DFT results

## α-cristobalite SiO2(101) with 4.9 single silanols per nm², etch step (*O)3SiF + HF(g) + H2O(g) → (*O)2SiF2 + *OH + H2O(g) (HF breaking the Si-O back bond, with H2O as the proton's relay; biaxially strained by +2%), 1.70 nm² cell
HSE06-D3(BJ)//r²SCAN+rVV10 results
remark: r2SCAN+rVV10 missed its lab check on barriers; a higher saddle may lie on the way; a lower path may exist
reaction barrier measured from the adsorbed initial state: 1.32 eV
transition-state energy relative to the separated reactants: 0.03 eV
E(TS) − E(adsorbed products): 0.58 eV